amorphous SiO2 with 2.1 OSiMe3 and 2.1 OH per nm², band of the antisymmetric Si-O stretch of OH bonded to Si (mixed with the motion of the slab's own bonds; one mode per cell), 1.5 nm² cell by rev-vdW-DF2 (remark: such values missed their lab check in r2SCAN+rVV10; one small patch, and a learned potential made the glass) => harmonic wavenumber 1030 cm⁻¹
a-Al$_2$O$_3$ slab with 7.2 surface OH per nm², bis(tert-butylimido)bis(dimethylamido)molybdenum adsorbed on a full inhibitor layer of ethanol (bound by EtOH + OH* → C2H5O* + H2O; 5.4 per nm²), less one molecule per cell,, 1.11 nm² cell, gas at 10 Pa by transition-state theory on r2SCAN+rVV10 (remark: not checked against measurements; crowded by its periodic images; one patch of a glass that a learned potential made; the slab has a lower form; with estimated vibrations) => base-10 logarithm of the equilibrium fractional coverage of the intact adsorbate at 250 °C, without reactions -7.0
bilayer of a-HfO$_2$ on top of a-InGa$_3$Zn$_2$O$_8$, Ga atom (bonded to 4 O at 1.79 to 1.85 Å; 3.1 Å from the defect's centre; 2.1 Å into the amorphous InGa3Zn2O8 from the interface) at C on O's site with added H (charge +3; 0.7 Å into the amorphous InGa3Zn2O8 from the interface) in a stack by PBEsol ΔSCF on HSE06 geometries (remark: atoms' shifts narrowly missed their lab check; one small model of the interface; includes a wider rearrangement of the stack; atoms move off their sites; a lower structure may be missing) => Ga 2p XPS peak shift toward higher binding energy from the average position inside the amorphous InGa$_3$Zn$_2$O$_8$ before the defect is introduced 0.22 eV, initial-state component of the Ga 2p binding-energy shift, referenced to the average peak position inside the pristine a-InGa$_3$Zn$_2$O$_8$ 0.24 eV, final-state contribution to the Ga 2p core-level shift relative to the mean line inside defect-free amorphous InGa$_3$Zn$_2$O$_8$ -0.02 eV
gas-phase dissociation AsH2(NEtMe) → AsH2 + NEtMe by PBE0-D3(BJ)//ωB97X-D3(BJ) (remark: not checked against measurements) => bond dissociation energy at 0 K 2.13 eV